First-principles data

[HSE06] InNbO₃, neutral In monovacancy (V_In) in a sheet, supercell of 30 atoms: theoretical HOMO-LUMO gap = 1.659 eV, M_tot per cell = 1 Bohr magnetons
[HSE06] Ga₃Al₂NP₄ [#8], Sb-on-P substitution (Sb_P) (site 1 of 4), substituted fraction x = 1/12: theoretical widest gap in the density of states around E_F = 1.413 eV, theoretical HOMO-LUMO gap = 1.413 eV
[HSE06] W3O8 [P2/c], Mo substituting for W (site 1 of 2), 1 in 12 (remark: doubtful: the cells may be in different spin or electronic states, so their differences needn't come from the stated change): energy of substitution = -2.4 eV
[r²SCAN] ScPd₅Si [#123], Ni-on-Si substitution (Ni_Si), substituted fraction x = 1/4: energy of substitution = 3.5 eV
[r²SCAN] InGaAl₂P₄ [#121], (100) slab, 8.4-Å-thick slab: surface energy σ = 1.2 J/m²
[HSE06] BaNi₄O₈ [#166], W-on-Ni substitution (W_Ni) (site 1 of 2), 25% W-doped: M_tot per cell = 4 Bohr magnetons, maximum site-projected spin moment = 1.278 Bohr magnetons
[HSEsol] ThSi2-type YSi2 [I41/amd], Ag substituting for Si, 5% Ag: DOS near E_F (about ±0.4 eV) = 0.334 states/eV per atom
[r²SCAN] Cs2LaLuS4 [P-3m1], Sr substituting for La, 1 in 4: energy of substitution = 2.8 eV
[MS0] AgMnBr₃ [#12]: theoretical widest gap in the density of states around E_F = 2.361 eV, theoretical HOMO-LUMO gap = 2.361 eV
[r²SCAN] A15 V3Pd [Pm-3n], As substituting for Pd, 12.5% As: DOS near E_F (about ±0.4 eV) = 1.111 states/eV per atom
[r2SCAN+rVV10] CdOsF₆ [#148], neutral F monovacancy (V_F), supercell of 32 atoms (remark: doubtful: differences from other cells or methods may come from unequal k-meshes, smearings or other settings): maximum site-projected spin moment = 1.780 Bohr magnetons
[HSE06] La3Al2Sn2 [Immm], (100) surface, 6.6 Å film (remark: doubtful: it includes the strain energy of another functional's geometry): surface energy σ = 1.1 J/m²
[PBEsol+DMFT] MnRh₂Al₃ [#123], (110) slab, 8.3-Å-thick slab: theoretical band gap = 0.0 eV
[HSE06+D3(BJ)] YBiO₂I₂ [#99]: theoretical widest gap in the density of states around E_F = 2.644 eV, theoretical HOMO-LUMO gap = 2.644 eV
[r²SCAN] Y₈As₄PSe₃ [#166], neutral As-on-Se antisite (As_Se), supercell size: 32 atoms, reference: pure elements: ΔE_f = 0.5 eV
[optPBE-vdW] YbPd₂Si [#62], (010) slab, 6.9-Å-thick slab (remark: doubtful: it includes the strain energy of another functional's geometry): surface energy σ = 1.5 J/m²
[r2SCAN+SOC] SrLaAu₃ [#63], (010) slab, 14.3-Å-thick slab (remark: doubtful): E_vac − E_F = 2.7 eV
[SG4] Ba₂MgZn₃Si₄ [#115], Ga-on-Zn substitution (Ga_Zn) (4-fold site), substituted fraction x = 1/12 (remark: doubtful: it includes the strain energy of another functional's geometry): energy of substitution = -0.3 eV
[BEEF-vdW] Ru₂NiAgAl₆ [#5], Hg-on-Al substitution (Hg_Al) (site 4 of 6), substituted fraction x = 1/18: DOS near E_F (about ±0.4 eV) = 0.255 states/eV per atom
[rMS-RPBEl] Sn2F3Cl [P213], neutral Cl vacancy, 24-atom cell: M_tot per cell = 1 Bohr magnetons, maximum site-projected spin moment = 0.074 Bohr magnetons
[LDA] Ti₅Sn₃ [#193], Al-on-Sn substitution (Al_Sn), substituted fraction x = 1/12: DOS near E_F (about ±0.4 eV) = 0.951 states/eV per atom
[r2SCAN+rVV10] MnCo2Sn [Fm-3m], Ge substituting for Co, 1 in 16: DOS near E_F (about ±0.4 eV) = 0.358 states/eV per atom, electron spin polarization in an energy window around E_F = 17.52 %, M_tot per cell = 45.06 Bohr magnetons, maximum site-projected spin moment = 3.580 Bohr magnetons
[r2SCAN+SOC] CaTi₂Ga₄ [#139], (100) slab, 10.2-Å-thick slab: DOS near E_F (about ±0.2 eV) = 0.703 states/eV per atom
[r²SCAN] RbEuS₂ [#166], P-on-S substitution (P_S), substituted fraction x = 1/14: DOS near E_F (about ±0.4 eV) = 0.563 states/eV per atom, electron spin polarization in an energy window around E_F = 94.91 %, M_tot per cell = 41 Bohr magnetons, maximum site-projected spin moment = 6.394 Bohr magnetons
[HISS+SOC] BaAuSbSe₃ [#11], (010) slab, 6.1-Å-thick slab: theoretical band gap = 1.7 eV
[r2SCAN+SOC] ordered Ba₁.₅Ca₀.₅Mg [#123]: mean atomic volume = 46 Å³ per atom
[PET-MAD-S 1.6 (machine-learned potential)] PdAuSn6Sb2 [C2]: incompressibility = 52 GPa
[SevenNet-0 (machine-learned potential)] KRuTeO₆ [#149], neutral O monovacancy (V_O), supercell size: 27 atoms, reference: pure elements (remark: not the ground state): ΔE_f = 1.7 eV
[r2SCAN+rVV10] B11 TiAg [P4/nmm], Cu substituting for Ag, 1 in 16: DOS near E_F (about ±0.4 eV) = 0.502 states/eV per atom
[r²SCAN] RuIr [Cm], neutral Ir vacancy (site 4 of 5), 30-atom cell, Ir-rich: ΔE_f = 2.4 eV
[TM] Sr₂LaInTe₄ [#10], neutral Te monovacancy (V_Te) (next to 1 In, 2 La and 3 Sr), supercell of 32 atoms (remark: doubtful: the moment doesn't fit the electron count, so bands are partly filled on this k-mesh): M_tot per cell = 0.667 Bohr magnetons, maximum site-projected spin moment = 0.072 Bohr magnetons
[SevenNet-0 (machine-learned potential)] NbTa2NiAl8 [Fmmm]: G_H = 31.40 GPa, Young's modulus (Voigt–Reuss–Hill average) = 87.48 GPa, maximum phonon frequency at Γ (simulation cell) = 375.0 cm^-1, Poisson's ratio from the Hill-averaged bulk and shear moduli = 0.393, polycrystalline longitudinal sound velocity = 5.260 km/s, polycrystalline transverse sound velocity = 2.207 km/s